DFT results

According to rev-vdW-DF2, Nb_Sc in Sc2MoAl3 intermetallic (#166) (1-in-16 replacement) (remark: doubtful: it includes the strain energy of another functional's geometry) has an energy of substitution of 0.68 eV.
According to SevenNet-l3i5 (machine-learned potential), Co8Si3Ge (Pm) has a mean atomic volume of 10.9 Å^3/atom.
At the PBEsol level, Sn_Co (12-fold site) in Co2Al5 intermetallic (#194) (1-in-8 replacement) shows an energy of substitution of 3.98 eV.
According to PET-OMat-S (machine-learned potential), Si_B in Ga3BAs4 (#1) (1-in-4 replacement) has an energy of substitution of -0.56 eV.
At the HSE06 level, Zn_Ga in chalcopyrite copper gallium telluride (1-in-8 replacement) shows an energy of substitution of 0.43 eV.
At the PBEsol level, the (110) surface of TbPd2Sn (Fm-3m) (4.7 Å film) shows a γ_surf of 0.98 J/m2.
At the optB88-vdW level, Cl_S (site 3 of 4) in tantalum rhenium sulfide (TaReS4) (#2) (1-in-24 replacement) shows a DOS near EF (about ±0.4 eV) of 0.272 states/eV per atom.
At the r2SCAN level, Ga2AlAsTe3 (#8) shows a formation energy of -0.44 eV atom⁻¹.
At the HSE06 level, a sheet of SiP2 shows an ionization potential (IP) of 6.28 eV.
According to PET-MAD-S 1.6+D3(BJ) (machine-learned potential), Hf5S8Se2 (C2/m) has a formation energy of -1.83 eV atom⁻¹.
At the SevenNet-0 (machine-learned potential) level, the (100) surface of Ba2YO3F (P4/nmm) (8.7 Å film) shows a γ_surf of 0.56 J/m2.
According to PBEsol, Ca_Ba in Ba2Mg17 intermetallic (#166) (1-in-4 replacement) has an energy of substitution of 0.52 eV.